Calculated properties

PBEsol run on TaAs2 in P6222 finished: lowest optical phonon at the zone centre (negative if imaginary) = 70.91 cm⁻¹
LDA run on Ba2TiSnO6 in Fm-3m finished: static permittivity = 26.9
PBEsol run on Ti2P4Te in P-6m2 finished: energy of formation = 0.06 eV/atom
Tersoff (force field) run on ordered Si₀.₅Ge₀.₅ in R3m, (0001) biaxial strain, ε = -0.5% finished: energy relative to the unstrained cell = 0.667 meV/atom, mean in-plane stress, positive in tension = -1.015 GPa